Compound & Symmetry & Method & Remark & Highest optical phonon frequency at Γ [1/cm] \\
\hline
Ca3NSb & P63/mmc & PET-MAD-S 1.6 (machine-learned potential) & without LO-TO splitting & 622 \\
MoO$_{2}$I$_{2}$ & C2/c & r²SCAN+rVV10 & without LO-TO splitting & 815 \\
Pb$_{3}$CdS$_{2}$Se$_{2}$ & R3m & PET-MAD-S 1.6 (machine-learned potential) & without LO-TO splitting & 240 \\
CsRbK$_{2}$ZnSb$_{2}$ & R3m & LDA & without LO-TO splitting & 294 \\